First-principles data

Task: estimate the a collision-limit estimate on ωB97M(2)//PBE0-D3(BJ) result for the gas-phase reaction BMe2(CH2SiMe3) → BMe2 + CH2SiMe3 (remark: not checked against measurements).
Answer: log₁₀ of the upper-bound high-pressure-limit rate coefficient in s⁻¹ at 200 °C -28.7, log₁₀ of the upper-bound high-pressure-limit rate coefficient in s⁻¹ at 300 °C -20.1 and log₁₀ of the upper-bound high-pressure-limit rate coefficient in s⁻¹ at 400 °C -14.1

Task: estimate the a collision-limit estimate on ωB97M-V//PBE0-D3(BJ) result for the gas-phase reaction ZrCl3(OMe) → ZrCl3 + OMe (remark: not checked against measurements).
Answer: log₁₀ of the upper-bound high-pressure-limit rate coefficient in s⁻¹ at 200 °C -34.2, log₁₀ of the upper-bound high-pressure-limit rate coefficient in s⁻¹ at 300 °C -25.0 and log₁₀ of the upper-bound high-pressure-limit rate coefficient in s⁻¹ at 400 °C -18.5